Computed values

At the r2SCAN on HSE06 geometries level, the lithium–scandium complex (Li$_\text{Ga}$–Sc$_\text{Ga}$) in wurtzite gallium(III) nitride (#186) (charge 0, spin 1, about Cs symmetry, nucleus: Ga with 4 N at 1.93 to 1.94 Å, 1.94 Å from the atom with the most spin, mean of 2 alike) (remark: the isotropic part lacks core polarization; in a test radical the isotropic part was over 25% off the all-electron value) shows a ⁶⁹Ga isotropic hyperfine coupling of -51.9 MHz and a dipolar hyperfine coupling T(⁶⁹Ga) (A∥ = A$_{iso}$ + 2T) of 0.86 MHz.